{"formula": "orthorhombic MgCaTe2", "sg": "Pmmn", "xc": "r²SCAN+rVV10", "VB1–VB2 splitting [eV]": 0.02}
{"formula": "triclinic NaCa2Si3O9H", "sg": "P-1", "xc": "DFT (r2SCAN)", "VB1–VB2 splitting [eV]": 0.00}
{"formula": "monoclinic Sr2ZnB2O6", "sg": "C2/m", "xc": "DFT (r2SCAN)", "VB1–VB2 splitting [eV]": 0.09}
{"formula": "Li6ZnBr8", "sg": "Fm-3m", "xc": "DFT (r2SCAN)", "VB1–VB2 splitting [eV]": 0.00}
{"formula": "Mg2(PO4)(OH)·3H2O", "sg": "P21/c", "xc": "DFT (r2SCAN)", "VB1–VB2 splitting [eV]": 0.00}
{"formula": "monoclinic TlK2RbCl4", "sg": "P2/m", "xc": "r²SCAN+rVV10", "VB1–VB2 splitting [eV]": 0.87}
{"formula": "monoclinic C4H5N3O4S", "sg": "P2_1/c", "xc": "r²SCAN+rVV10", "VB1–VB2 splitting [eV]": 0.00}
{"formula": "monoclinic HgAcRbO3", "sg": "P2_1/m", "xc": "DFT (r2SCAN)", "VB1–VB2 splitting [eV]": 0.00}
{"formula": "monoclinic SnSr2AsP", "sg": "P2_1/m", "xc": "r²SCAN+rVV10", "VB1–VB2 splitting [eV]": 0.51}
{"formula": "trigonal TcK3O5", "sg": "P3_121", "xc": "DFT (r2SCAN)", "VB1–VB2 splitting [eV]": 0.00}
{"formula": "orthorhombic HgAg2GeSe2S2", "sg": "Fmm2", "xc": "r²SCAN+rVV10", "VB1–VB2 splitting [eV]": 0.00}
{"formula": "Rb2PbCeS4", "sg": "P2/m", "xc": "r²SCAN+rVV10", "VB1–VB2 splitting [eV]": 0.71}
{"formula": "rhombohedral YAg2NaBr6", "sg": "R3", "xc": "r²SCAN+rVV10", "VB1–VB2 splitting [eV]": 0.00}
{"formula": "monoclinic Pb2CaSrBr8", "sg": "P2/m", "xc": "r²SCAN+rVV10", "VB1–VB2 splitting [eV]": 0.00}
{"formula": "C8H6N4", "sg": "P-1", "xc": "r²SCAN+rVV10", "VB1–VB2 splitting [eV]": 0.01}
{"formula": "monoclinic Rb2AsF6Br", "sg": "C2/m", "xc": "DFT (r2SCAN)", "VB1–VB2 splitting [eV]": 0.04}
{"formula": "cubic MgNa6H8", "sg": "Fm-3m", "xc": "DFT (r2SCAN)", "VB1–VB2 splitting [eV]": 0.24}
{"formula": "rhombohedral ZnSiF6·6H2O", "sg": "R-3", "xc": "r²SCAN+rVV10", "VB1–VB2 splitting [eV]": 0.00}
{"formula": "Ba3CaSe4", "sg": "Cmmm", "xc": "r²SCAN+rVV10", "VB1–VB2 splitting [eV]": 0.00}
{"formula": "trigonal SnZn3S2F6", "sg": "P-3m1", "xc": "DFT (r2SCAN)", "VB1–VB2 splitting [eV]": 0.00}
{"formula": "NaLiNb2O4", "sg": "P-3m1", "xc": "DFT (r2SCAN)", "VB1–VB2 splitting [eV]": 0.20}
{"formula": "orthorhombic C2HCuN4O2", "sg": "P2_12_12_1", "xc": "r²SCAN+rVV10", "VB1–VB2 splitting [eV]": 0.00}
{"formula": "Ba2ZnO2F2", "sg": "I4/mmm", "xc": "DFT (r2SCAN)", "VB1–VB2 splitting [eV]": 1.49}
{"formula": "triclinic Pt2Li6O7", "sg": "P-1", "xc": "DFT (r2SCAN)", "VB1–VB2 splitting [eV]": 0.12}
{"formula": "orthorhombic NbLa3O7", "sg": "C222_1", "xc": "DFT (r2SCAN)", "VB1–VB2 splitting [eV]": 0.00}
{"formula": "orthorhombic C4H4O6Pb", "sg": "P2_12_12_1", "xc": "r²SCAN+rVV10", "VB1–VB2 splitting [eV]": 0.00}
{"formula": "orthorhombic Rb2TeS2", "sg": "Cmc2_1", "xc": "r²SCAN+rVV10", "VB1–VB2 splitting [eV]": 0.24}
{"formula": "orthorhombic GaScCa2Te5", "sg": "Cmc2_1", "xc": "r²SCAN+rVV10", "VB1–VB2 splitting [eV]": 0.00}
{"formula": "monoclinic In2Mo2O7(SeO3)2·H2O", "sg": "C2/c", "xc": "DFT (r2SCAN)", "VB1–VB2 splitting [eV]": 0.00}
{"formula": "rhombohedral InLa3K4O8", "sg": "R-3m", "xc": "DFT (r2SCAN)", "VB1–VB2 splitting [eV]": 0.00}
{"formula": "orthorhombic PtCa2O4", "sg": "Imma", "xc": "DFT (r2SCAN)", "VB1–VB2 splitting [eV]": 0.12}
{"formula": "triclinic C14H12O3", "sg": "P-1", "xc": "r²SCAN+rVV10", "VB1–VB2 splitting [eV]": 0.14}